Simulation summary

crystal & system & theory & remark & result \\
\hline
amorphous In-Ga-Zn oxide (In:Ga:Zn = 5:1:6) & O atom (bonded to 2 In and 2 Zn; 2.83 Å from the defect) at an O vacancy (charge 0; the missing O was bonded to 4 Zn; nearest metals Zn at 1.5 Å, Zn at 1.6 Å, Zn at 1.7 Å, Zn at 2.9 Å and Zn at 3.2 Å) & LAK on r²SCAN geometries & such values missed their lab check; a learned potential made the glass & ¹⁷O NMR quadrupolar coupling parameter C_Q 2.02 MHz \\
a-InGaZnO (In:Ga:Zn = 10:1:1) & O atom (bonded to 4 In at 2.14 to 2.50 Å), defect-free, quenched sample 5 & LAK on r²SCAN geometries & such values missed their lab check; a learned potential made the glass & ¹⁷O NMR quadrupolar coupling parameter C_Q 3.70 MHz \\
amorphous In-Zn oxide (In:Zn = 1:5) & O atom (bonded to 2 In and 2 Zn at 2.01 to 2.32 Å), defect-free, quenched sample 4 & LAK on r²SCAN geometries & such values missed their lab check; a learned potential made the glass & ¹⁷O NMR quadrupolar coupling parameter C_Q 3.35 MHz \\
a-In-Ga-O (cation ratio In:Ga = 1:5) & O atom (bonded to 1 In and 2 Ga; 2.51 Å from the defect) at an O vacancy (charge +2; the missing O was bonded to 1 In and 2 Ga; nearest metals Ga at 2.4 Å, Ga at 2.6 Å, In at 2.6 Å, In at 3.0 Å and Ga at 3.1 Å) & HSE06 on r²SCAN geometries & such values missed their lab check; a learned potential made the glass; includes a lasting rearrangement of the glass & ¹⁷O NMR quadrupolar coupling parameter C_Q 5.71 MHz \\
a-In-Ga-O (cation ratio In:Ga = 1:2) & O atom (bonded to 1 In and 2 Ga; 2.89 Å from the defect) at an O vacancy (charge 0; the missing O was bonded to 2 Ga; nearest metals Ga at 1.6 Å, Ga at 1.7 Å, Ga at 2.6 Å, In at 3.3 Å and In at 3.5 Å) & DFT (r2SCAN) & such values missed their lab check; a learned potential made the glass & ¹⁷O NMR quadrupolar coupling parameter C_Q 5.11 MHz; EFG asymmetry parameter η 0.47 \\
a-InGaZnO (In:Ga:Zn = 2:1:3) & O atom (bonded to 1 In and 3 Zn; 2.85 Å from the defect) at an O vacancy (charge 0; the missing O was bonded to 1 In, 1 Ga and 2 Zn; nearest metals Zn at 1.6 Å, Zn at 1.6 Å, In at 2.0 Å, Ga at 2.3 Å and Zn at 3.3 Å) & DFT (r2SCAN) & such values missed their lab check; a learned potential made the glass & ¹⁷O NMR quadrupolar coupling parameter C_Q 1.55 MHz; EFG asymmetry parameter η 0.35 \\
a-In-Ga-O (cation ratio In:Ga = 1:1) & O atom (bonded to 2 In and 1 Ga at 1.83 to 2.24 Å), defect-free, quenched sample 5 & r²SCAN with semicore states & such values missed their lab check; a learned potential made the glass & ¹⁷O NMR quadrupolar coupling parameter C_Q 5.40 MHz \\
amorphous InGaZnO4 of low density (5.24 g/cm³) & O atom (bonded to 1 In, 1 Ga and 1 Zn; 3.48 Å from the defect) at an O vacancy with one H 3.7 Å away (charge -1; as H on metal; the missing O was bonded to 1 In and 2 Zn; the metals nearest to the vacant site are In at 1.7 Å, Zn at 1.8 Å, Zn at 1.9 Å, Zn at 2.5 Å and Zn at 3.2 Å) & DFT (r2SCAN) & such values missed their lab check; a learned potential made the glass; metals trap two of the electrons, and in HSE06 such forms are almost never as stable as charge +1 & ¹⁷O NMR quadrupolar coupling parameter C_Q 5.55 MHz; EFG asymmetry parameter η 0.40 \\